Compound  Space group  System  Theory  Remark  Result
B6Co21Sc2  Fm-3m  Al in dilute solid solution  r2SCAN  it replaces Sc; with a chemical potential of -1.66 eV for the replaced atom  heat of solution from its element -1.20 eV
Se4V3  C2/m  Al in dilute solid solution  r2SCAN  it replaces V; with a chemical potential of -1.92 eV for the replaced atom  heat of solution from its element -1.55 eV
Nb3B3C  Cmcm  dilute Zr solute on Nb's site  r2SCAN  with a chemical potential of -1.38 eV for the replaced atom  heat of solution from its element -1.98 eV
Cu2GeTe3  Imm2  As in dilute solid solution  r2SCAN+rVV10  it replaces Te; with a chemical potential of -0.14 eV for the replaced atom  heat of solution from its element -0.10 eV
θ-NTa  P-6m2  dilute O_N  r2SCAN  with a chemical potential of -2.24 eV for the replaced atom  heat of solution from its element -2.84 eV
Ga4Ir4Sr3  I-43m  Si in dilute solid solution  r2SCAN  it replaces Ga; with a chemical potential of -1.1 eV for the replaced atom  heat of solution from its element -1.77 eV
W  Im-3m  dilute Sn solute  r2SCAN  it replaces W  heat of solution from its element 1.79 eV; heat of solution at saturation 1.79 eV; change of volume 3.5 Å³ per solute atom; strongest binding with a neighbouring vacancy 0.87 eV
C49-Si2Ti  -  Zr in dilute solid solution  r2SCAN  it replaces Ti; with a chemical potential of -1.64 eV for the replaced atom  heat of solution from its element -1.62 eV